{"compound": "Co5Li3O10", "space_group": "C2/c", "method": "r2SCAN+U", "heat of formation [eV per atom]": -1.42}
{"compound": "Ba3Ni4Sb6", "space_group": "C2/m", "method": "r2SCAN+rVV10", "heat of formation [eV per atom]": -0.66}
{"compound": "AlMo4VC4", "space_group": "R3m", "system": "no spin", "method": "r²SCAN", "heat of formation [eV per atom]": -0.23}
{"compound": "Rb2SbCl6", "space_group": "P4/mmm", "method": "r²SCAN", "heat of formation [eV per atom]": -1.58}
{"compound": "CsAg2AuTe2", "space_group": "P1", "method": "rev-vdW-DF2", "heat of formation [eV per atom]": -0.35}
{"compound": "Hg2CuAsSe4", "space_group": "Cm", "method": "r2SCAN+rVV10", "heat of formation [eV per atom]": -0.18}
{"compound": "Pd2O3", "space_group": "Cmmm", "method": "GGA-PBE", "heat of formation [eV per atom]": -0.41}
{"compound": "Ir2SrSi2", "space_group": "I4/mmm", "method": "r²SCAN", "heat of formation [eV per atom]": -0.96}
{"compound": "double perovskite MoZnBa2O6", "method": "r2SCANh", "heat of formation [eV per atom]": -2.58}
{"compound": "BeBa2F6", "space_group": "I4/mmm", "method": "r2SCAN0", "heat of formation [eV per atom]": -3.98}
{"compound": "NaBe2BO3F2", "space_group": "P63", "method": "r²SCAN", "heat of formation [eV per atom]": -2.92}
{"compound": "InGd2CaN", "space_group": "P4/mmm", "method": "r²SCAN", "heat of formation [eV per atom]": -1.04}